DFT results

| Crystal | Space group | Theory | Formation energy from the elements [eV/atom] |
|---|---|---|---|
| Al₅Sb₃Te₃ | Cm | r²SCAN+rVV10 | -0.35 |